First-principles data

When the (0001) surface plane of Au<sub>3</sub>Al<sub>2</sub> in R-3m (10.3 Å thin film) is calculated with r²SCAN+D4, the work function is 4.39 eV.
When the (10-11) surface plane of Ti<sub>6</sub>Ni<sub>7</sub> in R-3m (4.0 Å thin film) is calculated with HSE, the work function is 4.01 eV.
We ran r²SCAN on the (10-10) surface plane of Y<sub>2</sub>Fe<sub>3</sub>Si in P6<sub>3</sub>/mmc (8.8 Å thin film) (remark: doubtful) and found that its work function is 2.96 eV.
We ran GGA-PBEsol on the (110) surface of VMnRuCo in F-43m (4.1 Å film) (remark: doubtful) and found that its work function is 4.71 eV.